Calculated properties

formula; symmetry; functional; formation energy from the elements [eV atom⁻¹]
AlTaO4; I41md; SevenNet-0 (machine-learned potential); -2.9